First-principles data

* tetragonal KLaO6Zr2 [I-42m, #121], (100) biaxial strain, ε = +1.5%: DFT-PBEsol mh* (harmonic average over directions) 1.323 m0, total energy per atom referenced to zero strain 5.372 meV per atom, average in-plane normal stress (+ tensile, − compressive) 4.237 GPa
* orthorhombic ordered Na0.5Li0.5TaO3 [Cmmm, #65]: DFT-r2SCAN (remark: doubtful) mh* (harmonic average over directions) 1.669 m0
* triclinic H2O3Te [P1, #1]: DFT-PBEsol mh* (harmonic average over directions) 2.470 m0
* monoclinic AlLa3O6 [Pm, #6]: vdW-DF mh* (harmonic average over directions) 5.518 m0
* cubic Ge2O6ScTa [Fm-3m, #225]: AM05 (remark: doubtful) mh* (harmonic average over directions) 1.579 m0
* orthorhombic ordered SrHf0.5Ti0.5O3 [Pmm2, #25]: DFT-PBE (remark: doubtful) mh* (harmonic average over directions) 1.304 m0
* MgZnCl4 [C2/m], +3.6% biaxial strain in the (100) plane, other dimensions held: DFT (LDA) (remark: doubtful) mh* (harmonic average over directions) 1.268 m0
* trigonal CdS5SeZn5 [P3m1, #156]: PBEsol+U mh* (harmonic average over directions) 0.433 m0